First-principles data

With rev-vdW-DF2, we obtain for CHC adsorbed on Rh(111) precovered with 6.0 CH3C per nm² (1.01 nm² cell) (remark: this method missed its lab check on clean surfaces) a reaction energy of formation from gaseous CH4 and gaseous H2 of 2.88 eV and a change in adsorption energy relative to the clean surface (positive = weaker binding) of 0.44 eV.
With ωB97M-V/SMD//B3LYP-D4, we obtain for the aqueous reaction H2O + Ge(SiH3)3(OSiH3) → Ge(OH)(SiH3)2(OSiH3) + SiH4 (undissociated molecules at 1 mol/L in pure water, no explicit solvent) (remark: checked against only a few measurements) a ΔG of reaction (25 °C) of -24.8 kJ mol⁻¹ and an E_el(products) − E_el(reactants) of -7.3 kJ mol⁻¹.
With r²SCAN+rVV10, we obtain for C_N at the 180° (10-10) domain wall in wurtzite AlN (the zigzag inversion boundary IDB*, at -2% biaxial strain across the polar axis, charge -1, one defect per 92 Å² of wall, wall moving held flat) (remark: not checked against measurements) an energy barrier for moving the defect-free domain wall over the same wall area of 3.814 eV.
With HSE06, we obtain for Hf0.5Zr0.5O2 in the tetragonal P42/nmc structure with Pb replacing 6.25% of the cations, charge-balanced by vacancies on 3.12% of the O sites (stress-free, one quasi-random Hf15Zr15Pb2O62 cell) (remark: the same calculation in r2SCAN+rVV10 missed its lab check; the tetragonal cell is distorted, and is tetragonal only on average) a direction-averaged clamped-strain static permittivity of 29.2, a minimum principal value of the static relative permittivity tensor at fixed strain of 25.6, a middle principal static relative permittivity at fixed strain of 28.8 and a highest principal static relative permittivity at constant strain of 33.4.
Calculations on [Co(H2O)6]²⁺ + C2H3O2⁻ = [Co(C2H3O2)(H2O)5]⁺ + H2O (aqueous) (ligand, in any protonation state: acetate) with ωB97M-V/SMD//B3LYP-D4 with no outer waters (remark: this method missed its lab check; the method's mean absolute error on like measurements is 8.1 log units) yield a log10 K_assoc at T = 25 °C of 7.4 and a standard Gibbs free energy of reaction at 25 °C of -42.2 kJ mol⁻¹.
Calculations on Si (Fd-3m) with Sb on 3.12% of the Si sites (1.5×10²¹ cm⁻³) (periodic array of neutral dopants, at the undoped r2SCAN lattice, no spin-orbit coupling) with TASK on r²SCAN geometries (remark: the same calculation in HSE06 missed its lab check) yield a Fermi level with the valence band maximum set to zero of 1.348 eV, a m*_opt (electrons) of 0.356 m_0 and a bare plasma energy of 2.45 eV.
With harmonic transition-state theory on RPBE//rev-vdW-DF2, we obtain for bond cleavage in HCOOH* yielding HCOO* and H* on the (0001) facet of Ru after preadsorption of 1.9 C5H4Et per nm² (1.59 nm² cell) a log10 k_f(200 °C) in s⁻¹ of 12.4, a log10 k_f(300 °C) in s⁻¹ of 12.6, a log10 k_f(400 °C) in s⁻¹ of 12.7 and a base-10 logarithm of the per-site reverse rate constant in s⁻¹ at 300 °C and unit coverages of 4.0.
Calculations on an In atom (bonded to 5 O and 1 H; to 6 O without the defect; 1.99 Å from the defect) at an O vacancy holding two H (charge +2; as one H on metal and a hydroxyl; the missing O was bonded to 3 In and 1 Zn; nearest metals In at 2.1 Å, In at 2.1 Å, In at 2.6 Å, Zn at 2.7 Å and Ga at 3.2 Å) in a-InGaZnO4 cooled at a rate of 3 × 10¹² K/s with HSE06 on r²SCAN geometries (remark: such values missed their lab check, which had only other elements; a learned potential made the glass) yield a ¹¹⁵In C_Q of -142 MHz.
With PBE0-D3(BJ)/SMD//B3LYP-D4, we obtain for the aqueous wet-etch step in which HF breaks the Si-Cl bond of SiH(SiH3)2-Cl (a cluster model for silicon previously etched with a halogen) (3 further explicit waters, etchant at 1 mol/L, associative path) (remark: this method missed its lab check; the change with temperature is unreliable) a log10 of the pseudo-first-order Eyring rate constant per bond in s⁻¹ at 80 °C and 1 mol/L etchant of 6.0.
With transition-state theory on r²SCAN+rVV10, we obtain for the reaction O-H* + RuCpEt(CO)2 → O-Ru(C5H5)(CO)2* + C2H6 (RuCpEt(CO)2 = dicarbonyl(cyclopentadienyl)(ethyl)ruthenium) on hydroxylated monoclinic ZrO2(-111), with 4.5 bridging OH per nm² (1.33 nm² cell, gas at 10 Pa) (remark: this method missed its lab check on sticking probabilities; the saddle may be that of another motion; with estimated vibrations) a lg(A/s⁻¹) for the forward reaction of the adsorbed reactant, T = 250 °C of 13.9 and a log10 k_fwd (k_fwd in s⁻¹, adsorbed reactant) at 250 °C of -3.2.
Calculations on an O atom (bonded to 1 In, 1 Ga and 2 Zn; 2.70 Å from the defect) at interstitial H (charge -1; as H on metal; nearest metals Zn at 1.9 Å, In at 1.9 Å, Ga at 2.6 Å, In at 2.8 Å and Zn at 2.8 Å) in amorphous In-Ga-Zn oxide (In:Ga:Zn = 1:3:2) with r²SCAN (remark: not checked against measurements; a learned potential made the glass; usually not the lowest form at this charge; includes a lasting rearrangement of the glass; without the cell's charged background, about 0.2 eV higher per unit of positive charge; with the core hole its sign may differ) yield an O 1s XPS binding energy shift (initial-state approximation) referenced to the mean of all O sites in the defect-free film of 0.04 eV and an initial-state O 1s core-level binding energy shift relative to the same atom in the defect-free structure of -0.10 eV.
Calculations on the reaction CH3F* → CH3* + F* on Al-terminated Al3Ta(110) with harmonic transition-state theory on rev-vdW-DF2 (remark: this method missed its lab check on barriers) yield a log10 k_f(200 °C) in s⁻¹ of 8.8, a log10 k_f(300 °C) in s⁻¹ of 9.5, a log10 k_f(400 °C) in s⁻¹ of 10.0, a base-10 logarithm of the per-site reverse rate constant in s⁻¹ at 300 °C and unit coverages of -10.1 and a log₁₀ of the surface reaction probability per collision from the gas phase at 300 °C of -3.0.